With hybrid DFT (HSE06), we obtain for MoGe in No. 198 an average DOS within approximately ±0.2 eV of the Fermi level of 0.521 states/eV per atom.
With r2SCAN+rVV10, we obtain for W2IrNiCu2Al2 in P-4m2 (on the lattice of Ti2IrNiCu2Al2) an average DOS within approximately ±0.2 eV of the Fermi level of 0.758 states/eV per atom.